First-principles data

unsupported (111) nanosheet comprising 3 cationic layers of orthorhombic Pbcn-HfO2, pristine surface, indexed using lattice parameters 4.9, 5.7 and 5.2 Å | r2SCAN+rVV10 (remark: not checked against measurements; it may have no barrier to the lower form; only metastable) | ⟨M–O⟩ bond length of 2-coordinated surface O atoms: 1.97 Å | ⟨q_Bader⟩ of surface O_2c: -1.26 e | ⟨M–O⟩ bond length of 3-coordinated surface O atoms: 2.12 Å | ⟨q_Bader⟩ of surface O_3c: -1.35 e
unsupported 4-cation-layer (010) slab cleaved from ferroelectric o-ZrO2 (Pca21), bulk polarization along c, pristine surfaces | r2SCAN+rVV10 (remark: not checked against measurements) | ⟨M–O⟩ bond length of 2-coordinated surface O atoms: 1.99 Å | ⟨q_Bader⟩ of surface O_2c: -1.23 e | ⟨M–O⟩ bond length of 4-coordinated surface O atoms: 2.23 Å | ⟨q_Bader⟩ of surface O_4c: -1.37 e
a free-standing (110) film of 10 cation layers cut from monoclinic (P21/c) Hf0.5Zr0.5O2, Hf and Zr in alternate planes, bare | r2SCAN+rVV10 (remark: not checked against measurements) | mean bond length of oxygen with 2 cation neighbours on the face of higher vacuum level E_vac: 1.98 Å | average net Bader charge of O with 2 cation neighbors at the face with the higher E_vac: -1.25 e | mean bond length of oxygen with 3 cation neighbours on the face of higher vacuum level E_vac: 2.11 Å | average net Bader charge of O with 3 cation neighbors at the face with the higher E_vac: -1.31 e